Calculated properties

free pair of neutral chromium and tungsten atoms, most stable electronic state found, E = 0 for the dissociated atoms
functional: scalar-relativistic r²SCAN
remark: not checked against measurements; lacks spin-orbit coupling, which matters here
V(r = 1.6 Å): 0.892 eV
V(r = 1.8 Å): -1.328 eV
V(r = 2 Å): -1.772 eV

hydroxylated (101) surface of α-cristobalite SiO2, 4.9 OH nm⁻², all single silanols, reaction O-W(NtBu)2(NMe2)* + H2O → O-W(NtBu)2(OH)* + HNMe2 (co-reactant's ligand exchange; following O-H* + W(NtBu)2(NMe2)2 → O-W(NtBu)2(NMe2)* + HNMe2; the grafted W is bonded to one O of the surface), surface cell area 1.63 nm²
functional: HSE06-D3(BJ)//r²SCAN+rVV10
remark: r2SCAN+rVV10 missed its lab check on barriers
forward reaction barrier from the adsorbed state: 0.67 eV
TS energy vs. separated reactants: -0.06 eV
reverse reaction barrier relative to the adsorbed product state: 0.64 eV
energetic span δE, max(Ej − Ei) with state j after state i, desorption included: 0.91 eV